- hexagonal La2O3 in P-3m1, Hf on La's site next to a vacancy of O, charge 0, spin 1/2, on the O site with 4 La at a mean 2.39 Å, about Cs symmetry, nucleus: La with 6 O at 2.34 to 2.76 Å, 3.86 Å from the atom with the most spin: HSE06 (remark: hardly checked against measurements for such a metal; this charge is never the stable one; the orbital term is left out, and may be large; the isotropic part lacks core polarization) principal ¹³⁹La hyperfine value (smallest in size) 84.7 MHz, principal ¹³⁹La hyperfine value (middle in size) 88.8 MHz, principal ¹³⁹La hyperfine value (largest in size) 128 MHz